When RbBF4 [I41/amd] (shells: F 2p) is calculated with PBE-1/2 on F 2p, the excess of the least direct gap over the band gap in PBE-1/2 on F 2p is 0.02 eV.